InYAl2N4 in P-42m was studied in DFT (LDA), where its mean atomic volume equals 13.0 Å^3/atom. Zr₅HfN₆ in C2/m (+1% biaxial strain parallel to (100)) was studied in PET-OMAD-S (machine-learned potential), where its mean atomic volume equals 11.9 Å^3/atom.